## In3AlP4 in P-43m
r2SCAN results
remark: no self-trapped carrier was found
STH binding energy: 0.00 eV

## Sb2SiTe4 in R-3m
r2SCAN+rVV10 results
remark: no self-trapped carrier was found
STH binding energy: 0.00 eV

## stannite CuZn2InS4 in I-42m, #121
r2SCAN results
remark: no self-trapped carrier was found
STH binding energy: 0.00 eV

## LaTmO3 in Pnma, #62
r2SCAN results
STH binding energy: 0.45 eV
depth of the hole polaron level: 1.44 eV